Simulation summary

Compound	Space group	Method	Result
C$_{10}$H$_{13}$ClN$_2$O$_4$	P2$_1$, No. 4	r2SCAN+rVV10	electron DOS mass m$_{de}$ 8.0 m_0; conduction-band effective DOS at room temperature 5.6e+20 cm⁻³; ΔE to next CB 0.02 eV; m$_h$ 7.2 m_0; valence-band density-of-states effective mass 6.5 m_0; valence band effective density of states N$_v$ at room temperature 4.2e+20 cm⁻³
LiRh(CO$_3$)$_2$	R$\bar{3}$, No. 148	DFT-r2SCAN	electron DOS mass m$_{de}$ 12 m_0; conduction-band effective DOS at room temperature 1e+21 cm⁻³; ΔE to next CB 0.20 eV; m$_h$ 6.9 m_0; valence-band density-of-states effective mass 16 m_0; valence band effective density of states N$_v$ at room temperature 1.6e+21 cm⁻³
PrWN3	R3c	DFT-r2SCAN	electron DOS mass m$_{de}$ 5.9 m_0; conduction-band effective DOS at room temperature 3.6e+20 cm⁻³; ΔE to next CB 0.10 eV; m$_h$ 1.6 m_0; valence-band density-of-states effective mass 3.8 m_0; valence band effective density of states N$_v$ at room temperature 1.8e+20 cm⁻³
Er3O2F5	Pnma	DFT-r2SCAN	electron DOS mass m$_{de}$ 0.55 m_0; conduction-band effective DOS at room temperature 1e+19 cm⁻³; ΔE to next CB 0.30 eV; m$_h$ 2.4 m_0; valence-band density-of-states effective mass 6.2 m_0; valence band effective density of states N$_v$ at room temperature 3.9e+20 cm⁻³
Ba$_7$Ta$_3$O$_{15}$	P1, No. 1	DFT-r2SCAN	electron DOS mass m$_{de}$ 5.9 m_0; conduction-band effective DOS at room temperature 3.6e+20 cm⁻³; energy offset of the next same-spin conduction band 0.05 eV; separation between the spin-up and spin-down conduction band minima 3.59 eV; m$_h$ 12 m_0; valence-band density-of-states effective mass 9.6 m_0
CsPdHCl$_6$	P$\bar{1}$, No. 2	r2SCAN+rVV10	electron DOS mass m$_{de}$ 8.8 m_0; conduction-band effective DOS at room temperature 6.5e+20 cm⁻³; ΔE to next CB 0.33 eV; m$_h$ 6.1 m_0; valence-band density-of-states effective mass 9.8 m_0; valence band effective density of states N$_v$ at room temperature 7.7e+20 cm⁻³
LiSr$_2$IO$_6$	C2/m, No. 12	DFT-r2SCAN	electron DOS mass m$_{de}$ 0.72 m_0; conduction-band effective DOS at room temperature 1.5e+19 cm⁻³; ΔE to next CB 3.02 eV; m$_h$ 2.2 m_0; valence-band density-of-states effective mass 6.5 m_0; valence band effective density of states N$_v$ at room temperature 4.1e+20 cm⁻³
Mg$_2$HF$_3$	Amm2, No. 38	DFT-r2SCAN	electron DOS mass m$_{de}$ 0.76 m_0; conduction-band effective DOS at room temperature 1.7e+19 cm⁻³; ΔE to next CB 3.85 eV; m$_h$ 1.7 m_0; valence-band density-of-states effective mass 2.1 m_0; valence band effective density of states N$_v$ at room temperature 7.9e+19 cm⁻³